Calculations on GeSe in R-3m with r2SCAN+rVV10 yield a layer strain upon isolation from the bulk of -3.7 %, a bulk interlayer spacing of 3.91 Å and a shortest interatomic distance between layers of 2.91 Å.
Calculations on Hf2AsS2 in R-3m with r2SCAN+rVV10 yield a layer strain upon isolation from the bulk of 0.0 %, a bulk interlayer spacing of 9.01 Å and a shortest interatomic distance between layers of 3.65 Å.
With r2SCAN+rVV10, we obtain for RuS in P4/nmm a layer strain upon isolation from the bulk of -0.4 %, a bulk interlayer spacing of 4.79 Å and a shortest interatomic distance between layers of 3.60 Å.
Calculations on CrCu2Te4 in P-42m with r2SCAN+rVV10 yield a layer strain upon isolation from the bulk of 0.2 %, a bulk interlayer spacing of 5.83 Å and a shortest interatomic distance between layers of 3.83 Å.
Calculations on HfPSe in P4/nmm with r2SCAN+rVV10 yield a layer strain upon isolation from the bulk of -0.4 %, a bulk interlayer spacing of 9.17 Å and a shortest interatomic distance between layers of 3.81 Å.
With r2SCAN+rVV10, we obtain for BiGa in P4/nmm a layer strain upon isolation from the bulk of -0.2 %, a bulk interlayer spacing of 6.82 Å and a shortest interatomic distance between layers of 3.95 Å.
Calculations on GaPtCa2 in R3m with r2SCAN+rVV10 yield a layer strain upon isolation from the bulk of 0.9 %, a bulk interlayer spacing of 7.04 Å and a shortest interatomic distance between layers of 4.23 Å.
Calculations on GaSr2 in I4/mmm with r2SCAN+rVV10 yield a layer strain upon isolation from the bulk of -0.4 %, a bulk interlayer spacing of 7.15 Å and a shortest interatomic distance between layers of 4.45 Å.
With r2SCAN+rVV10, we obtain for As2TeSe2 in R3m a layer strain upon isolation from the bulk of -0.4 %, a bulk interlayer spacing of 9.56 Å and a shortest interatomic distance between layers of 3.79 Å.
With r2SCAN+rVV10, we obtain for IrSe2F in P3m1 a layer strain upon isolation from the bulk of -0.3 %, a bulk interlayer spacing of 6.43 Å and a shortest interatomic distance between layers of 3.17 Å.
With r2SCAN+U+rVV10, we obtain for VMg3Br8 in R-3m a layer strain upon isolation from the bulk of 0.0 %, a bulk interlayer spacing of 6.26 Å and a shortest interatomic distance between layers of 3.94 Å.
With r2SCAN+rVV10, we obtain for La6SCl8 in R-3 a layer strain upon isolation from the bulk of -0.7 %, a bulk interlayer spacing of 9.22 Å and a shortest interatomic distance between layers of 3.60 Å.
Calculations on RhPBr2 in P3m1 with r2SCAN+rVV10 yield a layer strain upon isolation from the bulk of 0.0 %, a bulk interlayer spacing of 8.01 Å and a shortest interatomic distance between layers of 3.71 Å.
Calculations on Pt2SbTe in R3m with r2SCAN+rVV10 yield a layer strain upon isolation from the bulk of 0.6 %, a bulk interlayer spacing of 6.62 Å and a shortest interatomic distance between layers of 3.50 Å.
With r2SCAN+rVV10, we obtain for Ni5SiTe2 in I4/mmm a layer strain upon isolation from the bulk of -0.3 %, a bulk interlayer spacing of 9.60 Å and a shortest interatomic distance between layers of 3.88 Å.
With r2SCAN+rVV10, we obtain for AgPd3Ba8 in R-3m a layer strain upon isolation from the bulk of 0.5 %, a bulk interlayer spacing of 7.26 Å and a shortest interatomic distance between layers of 4.59 Å.
Calculations on Ta2CS2 in P-3m1 with r2SCAN+rVV10 yield a layer strain upon isolation from the bulk of 0.0 %, a bulk interlayer spacing of 8.62 Å and a shortest interatomic distance between layers of 3.59 Å.
Calculations on SnAsSe3 in P63mc with r2SCAN+rVV10 yield a layer strain upon isolation from the bulk of -0.4 %, a bulk interlayer spacing of 9.48 Å and a shortest interatomic distance between layers of 3.64 Å.
Calculations on Ti2SbTe2 in R-3m with r2SCAN+rVV10 yield a layer strain upon isolation from the bulk of -0.2 %, a bulk interlayer spacing of 9.87 Å and a shortest interatomic distance between layers of 3.90 Å.
With r2SCAN+rVV10, we obtain for Nb2TiS6 in C2/m a layer strain upon isolation from the bulk of 0.0 %, a bulk interlayer spacing of 5.86 Å and a shortest interatomic distance between layers of 3.45 Å.
With r2SCAN+rVV10, we obtain for CeAs2O6F2 in P-3m1 a layer strain upon isolation from the bulk of -1.1 %, a bulk interlayer spacing of 5.10 Å and a shortest interatomic distance between layers of 3.06 Å.
With r2SCAN+rVV10, we obtain for Nb2TaGa2S6 in R32 a layer strain upon isolation from the bulk of 0.0 %, a bulk interlayer spacing of 7.83 Å and a shortest interatomic distance between layers of 3.49 Å.
With r2SCAN+rVV10, we obtain for Tl2SbOF5 in I4mm a layer strain upon isolation from the bulk of 1.4 %, a bulk interlayer spacing of 4.74 Å and a shortest interatomic distance between layers of 2.93 Å.
With r2SCAN+rVV10, we obtain for SmHIBr in R3m a layer strain upon isolation from the bulk of 0.0 %, a bulk interlayer spacing of 7.38 Å and a shortest interatomic distance between layers of 4.04 Å.
Calculations on SnLaOSe2 in P4/nmm with r2SCAN+rVV10 yield a layer strain upon isolation from the bulk of -1.0 %, a bulk interlayer spacing of 14.62 Å and a shortest interatomic distance between layers of 3.38 Å.
Calculations on Hf3Te2 in I4/mmm with r2SCAN+rVV10 yield a layer strain upon isolation from the bulk of 0.0 %, a bulk interlayer spacing of 9.13 Å and a shortest interatomic distance between layers of 4.03 Å.
Calculations on Ti2Pu2O5Te2 in I4/mmm with r2SCAN+rVV10 yield a layer strain upon isolation from the bulk of -0.4 %, a bulk interlayer spacing of 12.78 Å and a shortest interatomic distance between layers of 3.83 Å.
Calculations on AlIrCa2 in R3m with r2SCAN+rVV10 yield a layer strain upon isolation from the bulk of 1.0 %, a bulk interlayer spacing of 7.42 Å and a shortest interatomic distance between layers of 4.25 Å.
Calculations on MnRhBi3 in Cmmm with r2SCAN+rVV10 yield a layer strain upon isolation from the bulk of -0.7 %, a bulk interlayer spacing of 6.88 Å and a shortest interatomic distance between layers of 3.67 Å.
Calculations on CuAsBr in R-3m with r2SCAN+rVV10 yield a layer strain upon isolation from the bulk of -0.4 %, a bulk interlayer spacing of 11.06 Å and a shortest interatomic distance between layers of 3.82 Å.
Calculations on ZnPtSr2 in R3m with r2SCAN+rVV10 yield a layer strain upon isolation from the bulk of 0.6 %, a bulk interlayer spacing of 7.77 Å and a shortest interatomic distance between layers of 4.56 Å.
Calculations on LaCaN in P4/nmm with r2SCAN+rVV10 yield a layer strain upon isolation from the bulk of 0.0 %, a bulk interlayer spacing of 10.30 Å and a shortest interatomic distance between layers of 3.90 Å.